Computed values

[PBEsol] tetragonal VMo2 (I4/mmm): density of states within about 0.2 eV of the Fermi level = 0.523 states/eV per atom, mean Fermi velocity = 6.930 10⁵ m/s, shear modulus (Hill average) = 105.9 GPa, Young's modulus (Hill average) = 279.0 GPa, elastic constant C11 = 456.3 GPa, elastic constant C12 = 150.8 GPa
[PBEsol] hexagonal SrZnSi (P63/mmc), on the lattice of BaZnSi (remark: without LO-TO splitting): highest zone-center phonon = 253 cm-1
[r2SCAN] monoclinic La6Sb3Se2S (C2/m): density of states within about 0.4 eV of the Fermi level = 0.452 states/eV per atom, highest zone-centre vibration of the computed cell = 194.2 cm⁻¹, energy of mixing from La2SbSe and La2SbS in the P4/mmm structure = -0.924 meV/atom
[HSE06] rhombohedral SnHg2ZnTe4 (R3m): formation energy = -0.26 eV/atom
[r2SCAN] Fr2Ga2Sb2O (C2/m): electron effective mass = 0.22 m_e
[GW (G0W0 from r2SCAN)] tetragonal scheelite BiVO4 (I41/a), +1% uniaxial strain along [001]: theoretical smallest direct gap = 3.551 eV
[PET-OMAD-S (machine-learned potential)] ScZr2ZnCu2Al3 (Amm2): volume = 16.6 Å³/atom
[LDA] Zr4Si3Ge5 (Cm) (remark: doubtful: it includes the strain energy of another functional's geometry): formation energy = -0.67 eV/atom